{"formula": "tetragonal Li2PdH4", "sg": "P4_2/mnm", "case": "temperature: 600, bands: hse06, doping: 21", "xc": "Boltzmann transport with scattering in proportion to the density of states (r2SCAN's bands fitted to HSE06's, with spin-orbit coupling)", "Seebeck coefficient at 600 K and an electron concentration of 10²¹ cm⁻³ with a scattering rate proportional to the density of states [μV K⁻¹]": -119, "p-type Seebeck coefficient S (p = 10²¹ cm⁻³, T = 600 K, τ⁻¹ ∝ DOS) [μV K⁻¹]": 91}
{"formula": "LiNbCl6", "sg": "R-3", "case": "temperature: 600, doping: 21", "xc": "scattering in proportion to the density of states in r2SCAN with spin-orbit coupling", "Seebeck coefficient at 600 K and an electron concentration of 10²¹ cm⁻³ with a scattering rate proportional to the density of states [μV K⁻¹]": -115, "p-type Seebeck coefficient S (p = 10²¹ cm⁻³, T = 600 K, τ⁻¹ ∝ DOS) [μV K⁻¹]": 141}
{"formula": "cubic TlAg3TiSe4", "sg": "P-43m", "xc": "scattering in proportion to the density of states in r2SCAN with spin-orbit coupling", "Seebeck coefficient at 600 K and an electron concentration of 10²¹ cm⁻³ with a scattering rate proportional to the density of states [μV K⁻¹]": -84, "p-type Seebeck coefficient S (p = 10²¹ cm⁻³, T = 600 K, τ⁻¹ ∝ DOS) [μV K⁻¹]": 83}
{"formula": "orthorhombic Tl2PdBr2Cl2", "sg": "Cmmm", "xc": "scattering in proportion to the density of states in r2SCAN with spin-orbit coupling", "Seebeck coefficient at 600 K and an electron concentration of 10²¹ cm⁻³ with a scattering rate proportional to the density of states [μV K⁻¹]": -31, "p-type Seebeck coefficient S (p = 10²¹ cm⁻³, T = 600 K, τ⁻¹ ∝ DOS) [μV K⁻¹]": -36}